DFT results

- trigonal Ag2CrO2 (10-10) surface in P-3m1, film thickness 7.6 Å: r²SCAN near-Fermi-level density of states (DOS, window half-width ≈ 0.2 eV) 0.309 states/eV per atom, DOS spin polarization near EF 69.51 %, maximum atom-resolved spin moment 2.546 Bohr magnetons
- monoclinic Ta2Te3 in C2/m, 2D sheet, 1 monolayer: r2SCAN+D3(BJ) near-Fermi-level density of states (DOS, window half-width ≈ 0.2 eV) 0.376 states/eV per atom
- BiF2Cl in Cmcm, (001) surface, 14.3 Å film: HSE E_vac − E_CBM 4.3 eV
- trigonal WTi2O6 (10-10) surface in P-31m, film thickness 17.2 Å: LDA magnetic moment per atom 0.1 Bohr magnetons per atom
- Hf2SnS5Se, neutral vacant hafnium site (next to 6 S) in a sheet, cell size N_atoms = 27: HSE calculated max. energy gap near EF 1.825 eV, calculated E_gap (HOMO-LUMO) 1.825 eV
- Cr3Si-type Ti3Pt, iridium substituting for platinum, 1 of 8 replaced: PET-MAD-S 1.6 (machine-learned potential) ΔE_sub 0.2 eV
- orthorhombic ordered Hg0.25Zn0.75S0.25Te0.75 in Amm2: SevenNet-0 (machine-learned potential) Voigt–Reuss–Hill shear modulus 13.81 GPa, Young's modulus (Voigt–Reuss–Hill average) 37.41 GPa, ν (Hill average) 0.354, isotropic aggregate VP 3.243 km s⁻¹, transverse elastic wave velocity in the polycrystal 1.541 km s⁻¹, Debye temperature from elastic constants 168.1 K
- tetragonal YPdAs in P4/nmm, antimony substituting for arsenic, 1 of 8 replaced: rev-vdW-DF2 near-Fermi-level density of states (DOS, window half-width ≈ 0.4 eV) 0.166 states/eV per atom
- monoclinic ordered Hf0.25Ti0.75Zr2N in C2/m: r²SCAN mean atomic volume 17 A^3/atom
- CsHg2InSe4 in I222, (100) surface, 13.7 Å film: WC E_vac − E_CBM 3.4 eV
- Ga7CuTe9 in P1, close pair: GGA-PBEsol (remark: doubtful: the cells may differ in a second way, such as a distortion that only some of them made, so their differences needn't come from the stated change) binding energy Eb of the defect pair (negative for attraction) -1.484 eV
- Sn3Te in P4/mmm, (110) surface, 12.3 Å film: HSE (remark: doubtful: it includes the strain energy of another functional's geometry) γ_surf 0.3 J/m²